N12 run on (001)-oriented SnLa₂SrO₆ surface (P2₁/c, #14), 6.0 Å film finished: calculated bandgap = 2.41 eV
HSE06+D3(BJ) run on NbZrSe₄ (P2/m, #10) finished: calculated bandgap = 0.00 eV
HSE12s run on Pd₈MnV₂, (100)-oriented slab, about 13 Å thick (on the ordered crystal's own axes), with Ag for the outermost Pd finished: calculated bandgap = 0.00 eV
HSE06 run on ordered SrS₀.₈Se₀.₂ (C2/m, #12) finished: calculated bandgap = 3.31 eV
PBEsol+DMFT run on AlCrGa₂O₆ (R3, #146) finished: calculated bandgap = 3.23 eV
N12 run on In₄CaSr₂O₉ (R32, #155) finished: calculated bandgap = 1.92 eV
HSE06 run on ZrSc₂Mg₂, (001)-oriented slab, about 11 Å thick (on the ordered crystal's own axes) finished: calculated bandgap = 0.00 eV
PBEsol run on (112̄0)-oriented PbMg₂S₃ surface (P3̄m1, #164), 3.8 Å film finished: calculated bandgap = 2.74 eV